{"formula": "wurtzite aluminum nitride", "case": "defect pair of a Mg substitutional on Al and a Zr substitutional on Al, charge -1, spin 1/2, about Cs symmetry, nucleus: N with 3 Al at 1.86 to 1.87 Å and 1 Zr at 2.25 Å, 2.25 Å from the atom with the most spin", "xc": "DD-PBE0 on HSE06 geometries", "¹⁴N Fermi contact hyperfine constant [MHz]": -2.66, "dipolar hyperfine coupling T of ¹⁴N (A∥ = A_iso + 2T) [MHz]": 1.49, "¹⁴N quadrupole coupling constant e²qQ/h [MHz]": 0.33, "Voronoi atomic spin population ρ [electrons]": 0.052}